Simulation summary

We ran HSE06 on r²SCAN geometries on an O atom (bonded to 1 In and 2 Ga; 2.43 Å from the defect) at an O vacancy holding one H (charge -1; as H on metal; the missing O was bonded to 2 In, 1 Ga and 1 Zn; nearest metals Zn at 1.8 Å, Ga at 1.9 Å, In at 2.0 Å, In at 2.6 Å and In at 3.8 Å) in amorphous InGaZnO4 of low density (5.24 g/cm³) (remark: such values missed their lab check; a learned potential made the glass; it may ionize in a larger cell; metals trap two of the electrons, and in HSE06 such forms are almost never as stable as charge +1) and found that its nuclear quadrupole coupling constant C_Q of ¹⁷O is 4.60 MHz.